Calculated properties

unsupported 8-cation-layer (101) slab cleaved from ferroelectric o-ZrO2 (Pca21), polarization along c, NH3 adsorbed on both sides, 3 per side per 37 Å² surface cell; r²SCAN on r²SCAN+rVV10 geometries (remark: not checked against measurements); relative energy of the parent bulk polymorph, referenced to bulk monoclinic P21/c: 50.0 meV per cation
a free-standing (100) film of 8 cation layers cut from cubic (Fm-3m) HfO2, bare, held to its symmetry; LDA on r²SCAN+rVV10 geometries (remark: not checked against measurements); relative energy of the parent bulk polymorph, referenced to bulk monoclinic P21/c: 166.0 meV per cation
a free-standing (010) film of 2 cation layers cut from polar orthorhombic (Pca21) Hf0.5Zr0.5O2, polar axis c, Hf and Zr in alternate planes, bare; r²SCAN on r²SCAN+rVV10 geometries (remark: not checked against measurements); relative energy of the parent bulk polymorph, referenced to bulk monoclinic P21/c: 54.6 meV per cation